Computed values

With r2SCAN-D4/SMD//B3LYP-D4 with 12 explicit outer waters, we obtain for [ZrCl(OH)3(H2O)2] = [ZrCl(OH)4(H2O)]⁻ + H⁺ in aqueous solution (remark: the same calculation in ωB97M-V/SMD missed its lab check; the method's mean absolute error on like measurements is 2.6 log units; a species may have a lower form) a dissociation constant (pKa, 25 °C) of 4.3. Calculations on [Cu(NH3)(H2O)4]2+ = [Cu(NH3)(OH)(H2O)3]+ + H+ (aqueous) with PBE0-D3(BJ)/SMD//B3LYP-D4 with no outer waters and a literature proton hydration energy (remark: the same calculation in ωB97M-V/SMD missed its lab check; the method's mean absolute error on like measurements is 4.1 log units) yield a dissociation constant (pKa, 25 °C) of 6.4. With PBE0-D3(BJ)/SMD//B3LYP-D4 with 12 explicit outer waters, we obtain for the reaction [ZrF3(OH)(H2O)4] ⇌ [ZrF3(OH)2(H2O)]⁻ + 2 H2O + H⁺ in aqueous solution (remark: the same calculation in ωB97M-V/SMD missed its lab check; the method's mean absolute error on like measurements is 2.2 log units) a dissociation constant (pKa, 25 °C) of -0.4. Calculations on the aqueous equilibrium [Sn(H2O)6]⁴⁺ ⇌ [Sn(OH)(H2O)5]³⁺ + H⁺ with PBE0-D3(BJ)/SMD//B3LYP-D4 with 12 explicit outer waters (remark: the same calculation in ωB97M-V/SMD missed its lab check; the method's mean absolute error on like measurements is 2.2 log units) yield a dissociation constant (pKa, 25 °C) of -6.8. Calculations on the acid dissociation [CrF4(H2O)2]⁻ ⇌ [CrF4(OH)(H2O)]²⁻ + H⁺ in aqueous solution with r2SCAN-D4/SMD//B3LYP-D4 with no outer waters and a literature proton hydration energy (remark: the same calculation in ωB97M-V/SMD missed its lab check; the method's mean absolute error on like measurements is 4.0 log units) yield a dissociation constant (pKa, 25 °C) of 13.6. Calculations on [Ti(C6H4O2)(OH)2(H2O)2] = [Ti(C6H4O2)(OH)3(H2O)]⁻ + H⁺ in aqueous solution (ligand, in any protonation state: catecholate) with DLPNO-CCSD(T)/CBS//B3LYP-D4 plus ωB97M-V/SMD solvation with no outer waters and a literature proton hydration energy (remark: the same calculation in ωB97M-V/SMD missed its lab check; the method's mean absolute error on like measurements is 4.4 log units) yield a dissociation constant (pKa, 25 °C) of 5.3. Calculations on C6H19N4⁺ = C6H18N4 + H⁺ in aqueous solution (ligand, in any protonation state: triethylenetetramine) with PBE0-D3(BJ)/SMD//B3LYP-D4 with 12 explicit outer waters (remark: the method's mean absolute error on like measurements is 1.6 log units) yield a dissociation constant (pKa, 25 °C) of 8.8. With ωB97M-V/SMD//B3LYP-D4 with 12 explicit outer waters plus a DLPNO-CCSD(T) correction found without them, we obtain for [PdCl2(H2O)2] = [PdCl2(OH)(H2O)]⁻ + H⁺ in aqueous solution (remark: the same calculation in ωB97M-V/SMD missed its lab check; the method's mean absolute error on like measurements is 1.9 log units) a dissociation constant (pKa, 25 °C) of 4.9. With r2SCAN-D4/SMD//B3LYP-D4 with 12 explicit outer waters, we obtain for the solution-phase equilibrium [Zn(C5H7O2)(H2O)4]⁺ ⇄ [Zn(C5H7O2)(OH)(H2O)3] + H⁺ (solvent: water) (ligand, in any protonation state: acetylacetonate) (remark: the same calculation in ωB97M-V/SMD missed its lab check; the method's mean absolute error on like measurements is 2.6 log units) a dissociation constant (pKa, 25 °C) of 6.4. Calculations on the aqueous equilibrium [CeCl2(H2O)7]⁺ ⇌ [CeCl2(OH)(H2O)5] + H2O + H⁺ with ωB97M-V/SMD//B3LYP-D4 with no outer waters and a literature proton hydration energy (remark: this method missed its lab check; the method's mean absolute error on like measurements is 4.1 log units) yield a dissociation constant (pKa, 25 °C) of 8.1 and a standard free energy of reaction (ΔG°_r, 25 °C) of 46.4 kJ mol⁻¹. Calculations on the aqueous equilibrium [Si(C2H3O2)2(OH)2] + H2O ⇌ [Si(C2H3O2)2(OH)3]⁻ + H⁺ (ligand, in any protonation state: acetate) with r2SCAN-D4/SMD//B3LYP-D4 with no outer waters and a literature proton hydration energy (remark: the same calculation in ωB97M-V/SMD missed its lab check; the method's mean absolute error on like measurements is 4.0 log units) yield a dissociation constant (pKa, 25 °C) of 2.1. With PBE0-D3(BJ)/SMD//B3LYP-D4 with 12 explicit outer waters, we obtain for the acid dissociation [MoO2(C3H2O4)(OH)(H2O)]⁻ ⇌ [MoO3(C3H2O4)(H2O)]²⁻ + H⁺ in aqueous solution (ligand, in any protonation state: malonate) (remark: the same calculation in ωB97M-V/SMD missed its lab check; the method's mean absolute error on like measurements is 2.2 log units) a dissociation constant (pKa, 25 °C) of -0.4.